DFT results

With optB88-vdW//rev-vdW-DF2, we obtain for the reaction cyclo[CCHCHCHCHCH]* → cyclo[CCCHCHCHCH]* + H* on Ru/Si-terminated CsCl-type RuSi(110) precovered with 12.3 Si per nm² (0.97 nm² cell) (remark: the same calculation in rev-vdW-DF2 missed its lab check on clean surfaces' barriers; the barrier may be too high, as the path starts above the reactants' lowest state; the surface itself rearranges) a reverse activation barrier from the separately adsorbed products of 1.34 eV and an energy of the transition state less that on the clean surface, both relative to the gas of -0.01 eV.
Calculations on the reaction SiH2I2* → SiH2I* + I* on Si-terminated tetragonal MoSi2(112) precovered with 3.6 (Cp) per nm² (surface cell area 1.65 nm²) with RPBE//rev-vdW-DF2 (remark: the layer rearranges into a higher form than its reference, and a lower one may exist; the search may have missed a lower arrangement of the layer) yield a reverse activation barrier from the separately adsorbed products of 0.79 eV and an energy of the transition state relative to the gas-phase reactant of 2.24 eV.
Calculations on the surface reaction TaF5_ad → TaF4_ad + F_ad on Al-terminated Al3Ta(110) in the presence of 2.9 coadsorbed I per nm² (surface cell area 1.4 nm²) with RPBE//rev-vdW-DF2 yield a reverse activation barrier from the separately adsorbed products of 0.30 eV, an energy of the transition state relative to the gas-phase reactant of -0.61 eV and an energy of the transition state less that on the clean surface, both relative to the gas of 0.19 eV.
With rev-vdW-DF2, we obtain for the reaction SiH2Cl2* → SiH2Cl* + Cl* on Si-terminated IrSi(011) (axes b < a < c) precovered with 7.6 Si per nm² (1.57 nm² cell) (remark: this method missed its lab check on clean surfaces' barriers; the surface itself rearranges) a reverse activation barrier from the separately adsorbed products of 1.38 eV.
Calculations on the reaction N2H4* → NH2NH* + H* on Ir(211) precovered with 12.8 F per nm² (1.09 nm² cell) with RPBE//rev-vdW-DF2 yield a reverse activation barrier from the separately adsorbed products of 1.00 eV and an energy of the transition state less that on the clean surface, both relative to the gas of -0.19 eV.
With rev-vdW-DF2, we obtain for the reaction HCOOH* → CHOH* + O* on Ru(0001) precovered with 1.3 cod per nm² (1.59 nm² cell, cod: 1,5-cyclooctadiene) (remark: this method missed its lab check on clean surfaces' barriers; an adsorbed state may be short-lived) a reverse activation barrier from the separately adsorbed products of 1.12 eV.
With RPBE//rev-vdW-DF2, we obtain for Si2H6* → SiH3SiH2* + H* on the Si-terminated NbSi2(10-12) surface with 7.8 CH3/nm² preadsorbed (surface cell area 1.53 nm²) (remark: the surface itself rearranges; the layer rearranges into a higher form than its reference, and a lower one may exist; may include a further rebuilding of the surface; only an estimate, as no saddle converged) a reverse activation barrier from the separately adsorbed products of 0.96 eV.
With optB88-vdW//rev-vdW-DF2, we obtain for SiHCl3* → SiHCl2* + Cl* on the Ni-terminated δ-Ni2Si(100) surface (b < a < c setting) with 13.4 Si/nm² preadsorbed (surface cell area 1.05 nm²) (remark: the same calculation in rev-vdW-DF2 missed its lab check on clean surfaces' barriers; the surface itself rearranges) a reverse activation barrier from the separately adsorbed products of 1.84 eV.
Calculations on the reaction SiHCl3* → SiHCl2* + Cl* on Si-terminated CoSi2(111) precovered with 3.4 (EtCp) per nm² (1.49 nm² cell) with RPBE//rev-vdW-DF2 (remark: the layer rearranges into a lower form than its reference; the layer has a lower arrangement that the search missed; the barrier may be too high, as the path starts above the reactants' lowest state; the barrier may be too low, as DFT didn't follow the whole path) yield a reverse activation barrier from the separately adsorbed products of 0.84 eV.
With RPBE//rev-vdW-DF2, we obtain for MoBr3(ads) → MoBr2(ads) + Br(ads) on Mo3Si(110) (Si termination, Si precoverage 17.7 nm⁻²) (surface cell area 1.35 nm²) (remark: the surface itself rearranges; the search may have missed a lower arrangement of the layer) a reverse activation barrier from the separately adsorbed products of 0.27 eV and an energy of the transition state less that on the clean surface, both relative to the gas of -0.13 eV.
Calculations on the reaction CH3OH* → CH2OH* + H* on Rh(111) precovered with 11.9 F per nm² (1.01 nm² cell) with r2SCAN+rVV10//rev-vdW-DF2 (remark: the same calculation in rev-vdW-DF2 missed its lab check on clean surfaces' barriers; includes a transfer of charge that depends on the cell, and is probably overstated; the barrier may be too high, as the path starts above the reactants' lowest state; only an estimate, as no saddle converged; the slab's lower magnetic state isn't used) yield a reverse activation barrier from the separately adsorbed products of 0.97 eV.
Calculations on the reaction AlH(CH3)2* → Al(CH3)2* + H* on Al/Ni-terminated NiAl(110) precovered with 3.7 (Cp) per nm² (surface cell area 1.64 nm²) with rev-vdW-DF2 (remark: this method missed its lab check on clean surfaces' barriers; an adsorbed state may be short-lived; the layer rearranges into a higher form than its reference, and a lower one may exist) yield a reverse activation barrier from the separately adsorbed products of 0.21 eV.